an extra Br atom in amorphous TiSi, mean over cells, without zero-point energy; RPBE on rescaled r2SCAN geometries (remark: not checked against measurements; a site's energy may be too low, if the glass itself settled; a most stable site has a host atom moved to another place, and a lower one may have been missed; a learned potential made the glass); lowest site solution energy per atom referenced to gaseous Br<sub>2</sub> 0.79 eV